First-principles data

crystal & space group & functional & calculated E_g^dir [eV] & calculated fundamental gap including spin–orbit effects [eV] \\
\hline
hexagonal BaAc2Al2TiO9 & P63/mmc, hexagonal & HSE06 hybrid DFT & 4.28 & 4.25 \\